{"compound": "ordered Y₃Sc₀.₅Ga₀.₅N₄", "space_group": "C2/m", "method": "PET-OMat-S+D3(BJ) (machine-learned potential)", "lowest zone-centre optic mode frequency (negative when imaginary) [cm-1]": -52.71}